Ga₃As₂Sb [R3, no. 146], neutral Ga-site vacancy (VGa) (site 1 of 4), simulation box of 24 atoms | AM05 (remark: doubtful) | total magnetization of the cell: 0.200 Bohr magnetons | maximum site-projected spin moment: 0.034 Bohr magnetons